First-principles data

DD-PBE0 on HSE06 geometries gives Si on Ge's site next to a vacancy of Ge in rutile GeO2 in P42/mnm (charge -3, spin 1/2, about C1 symmetry, nucleus: Ge with 6 O at 1.85 to 1.96 Å, 3.66 Å from the atom with the most spin) a ⁷³Ge quadrupolar coupling constant of -25.5 MHz and a N↑ − N↓ in the atom's Voronoi cell of -0.001 electrons.
DFT-HSE06 predicts that germanium at the yttrium position neighboring aluminum at the yttrium position in bixbyite yttrium oxide (charge 0, spin 1/2, on the Y site with 6 O at a mean 2.28 Å and the Y site with 6 O at a mean 2.28 Å, about C1 symmetry, nucleus: Ge with 3 O at 1.82 to 1.89 Å, part of the defect and with the most spin) (remark: this charge is never the stable one) has a ⁷³Ge quadrupolar coupling constant of 20.4 MHz, a η of 0.78, a N↑ − N↓ in the atom's Voronoi cell of 0.499 electrons, a l = 0 projected spin population in the atom's PAW sphere of 0.227 electrons, a local p-channel spin population (PAW-sphere projection) of 0.142 electrons and a Nd↑ − Nd↓ in the atom's PAW sphere of 0.005 electrons.
DFT-HSE06 predicts that a nitrogen vacancy defect neighboring germanium at the aluminum position in aluminum nitride (AlN) (charge -1, spin 1/2, about Cs symmetry, nucleus: Ge with 3 N at 1.98 to 2.01 Å, part of the defect, 2.86 Å from the atom with the most spin) (remark: this charge is never the stable one) has a ⁷³Ge quadrupolar coupling constant of 55.0 MHz, a η of 0.23, a N↑ − N↓ in the atom's Voronoi cell of 0.095 electrons, a l = 0 projected spin population in the atom's PAW sphere of -0.007 electrons, a local p-channel spin population (PAW-sphere projection) of 0.020 electrons and a Nd↑ − Nd↓ in the atom's PAW sphere of 0.011 electrons.
DFT-HSE06 gives Ge on Ga's site next to Ti on Ga's site in β-Ga2O3 in C2/m (charge +1, spin 1/2, on the Ga site with 4 O at a mean 1.84 Å and the Ga site with 6 O at a mean 2.00 Å, about C1 symmetry, nucleus: Ge with 4 O at 1.75 to 1.77 Å, part of the defect, 3.34 Å from the atom with the most spin) a ⁷³Ge quadrupolar coupling constant of 20.3 MHz, a η of 0.88, a N↑ − N↓ in the atom's Voronoi cell of 0.004 electrons, a l = 0 projected spin population in the atom's PAW sphere of 0.003 electrons and a local p-channel spin population (PAW-sphere projection) of 0.002 electrons.
DD-PBE0 on HSE06 geometries predicts that germanium at the lanthanum position neighboring germanium at the lanthanum position in hexagonal lanthanum oxide (charge -1, spin 1/2, about C1 symmetry, nucleus: Ge with 3 O at 1.78 to 1.82 Å, part of the defect and with the most spin) (remark: this charge is never the stable one) has a ⁷³Ge quadrupolar coupling constant of 16.3 MHz and a N↑ − N↓ in the atom's Voronoi cell of 0.501 electrons.